Calculated properties

When a (001) slab of Sn2BiLi3O8 in P43212, #96 is calculated with the study of adsorption in HSE06+D4 (starting from r2SCAN's structures), the adsorption energy of hydrogen from HSE06 with the D4 dispersion correction is -2.50 eV.
We ran the study of adsorption in HSE06+D4 (starting from r2SCAN's structures) on a (0001) slab of In2Hf2C in R-3m, #166 and found that its adsorption energy of hydrogen from HSE06 with the D4 dispersion correction is 0.21 eV.
When a (0001) slab of Mn13Si2I24 in P-3, #147 (slab: large) is calculated with the study of adsorption in HSE06+D4 (starting from r2SCAN's structures), the adsorption energy of hydrogen from HSE06 with the D4 dispersion correction is -0.70 eV.
When a (0001) slab of TaZr2NaC2S2 in R-3m, #166 is calculated with the study of adsorption in HSE06+D4 (starting from r2SCAN's structures), the adsorption energy of hydrogen from HSE06 with the D4 dispersion correction is 0.43 eV.
We ran the study of adsorption in HSE06+D4 (starting from r2SCAN's structures) on the (001) surface of Nd2ThO4Te in P4/mmm and found that its adsorption energy of hydrogen from HSE06 with the D4 dispersion correction is 1.18 eV.
When a (110) slab of TaGa2SbO8 in P2/c, #13 is calculated with the study of adsorption in HSE06+D4 (starting from r2SCAN's structures), the adsorption energy of hydrogen from HSE06 with the D4 dispersion correction is -1.48 eV.
When a (001) slab of Cu5Ge in C2/m, #12 is calculated with the study of adsorption in HSE06+D4 (starting from r2SCAN's structures), the adsorption energy of hydrogen from HSE06 with the D4 dispersion correction is 0.23 eV, the ΔE_ads(CO) at the HSE06-D4 level is -0.48 eV and the hydrogen adsorption energy minus CO adsorption energy from HSE06 with the D4 dispersion correction is 0.70 eV.
We ran the study of adsorption in HSE06+D4 (starting from r2SCAN's structures) on a (110) slab of ZnO in F-43m, #216 (slab: large) (remark: at this coverage) and found that its adsorption energy of hydrogen from HSE06 with the D4 dispersion correction is 0.45 eV.
When the (01-12) surface of Zr6CN3 in R3 is calculated with the study of adsorption in HSE06+D4 (starting from r2SCAN's structures) (remark: on one of two sides that nearly tie), the adsorption energy of hydrogen from HSE06 with the D4 dispersion correction is -1.40 eV, the adsorption energy of nitrogen from HSE06 with the D4 dispersion correction is -2.51 eV and the ΔE_H* − ΔE_N* at the HSE06-D4 level is 1.11 eV.
We ran the study of adsorption in HSE06+D4 (starting from r2SCAN's structures) on a (210) slab of ZrP2 in Pnma, #62 and found that its adsorption energy of hydrogen from HSE06 with the D4 dispersion correction is -0.01 eV, its ΔE_ads(OH) at the HSE06-D4 level is -1.29 eV and its hydrogen adsorption energy minus OH adsorption energy from HSE06 with the D4 dispersion correction is 1.28 eV.
We ran the study of adsorption in HSE06+D4 (starting from r2SCAN's structures) on a (20-1) slab of AlMoSi in C2, #5 and found that its adsorption energy of hydrogen from HSE06 with the D4 dispersion correction is -0.59 eV, its adsorption energy of nitrogen from HSE06 with the D4 dispersion correction is -1.46 eV and its ΔE_H* − ΔE_N* at the HSE06-D4 level is 0.87 eV.
When a (10-1) slab of VBa2Se4 in P21/m, #11 (slab: large) is calculated with the study of adsorption in HSE06+D4 (starting from r2SCAN+rVV10's structures), the adsorption energy of hydrogen from HSE06 with the D4 dispersion correction is 0.21 eV.
We ran the study of adsorption in HSE06+D4 (starting from r2SCAN+rVV10's structures) on the (010) surface of CsRb2VSe3S in Pnma (slab: large) and found that its adsorption energy of hydrogen from HSE06 with the D4 dispersion correction is 0.17 eV.
We ran the study of adsorption in HSE06+D4 (starting from r2SCAN's structures) on the (0001) surface of CdGeO3 ilmenite in R-3 (remark: at this coverage) and found that its adsorption energy of hydrogen from HSE06 with the D4 dispersion correction is 0.46 eV.
We ran the study of adsorption in HSE06+D4 (starting from r2SCAN's structures) on a (131) slab of Cd2Ca3SrO6 in C2/m, #12 (remark: at this coverage) and found that its adsorption energy of hydrogen from HSE06 with the D4 dispersion correction is 0.19 eV.
We ran the study of adsorption in HSE06+D4 (starting from r2SCAN's structures) on the (001) surface of Ni2Sn5 in I4/mmm and found that its adsorption energy of hydrogen from HSE06 with the D4 dispersion correction is 0.45 eV.